First-principles data

| crystal | system | functional | remark | number of free electrons per dopant |
|---|---|---|---|---|
| Se-substituted GaAlAs2 (P-4m2, 3.12% of As atoms replaced, dopant density 6.8×10²⁰ cm⁻³) | ordered alloy supercell, periodic charge-neutral doping, pristine r2SCAN lattice constants, SOC not included | LAK on r2SCAN geometries | not checked against measurements | 1 |